formula	space group	case	theory	density of states N(E) averaged over approximately EF ± 0.4 eV [states/eV per atom]
Ti2Nb2C3N	R-3m	Pb incorporated on the Ti sublattice (PbTi), 1 in every 8 substituted	DFT (r2SCAN)	0.358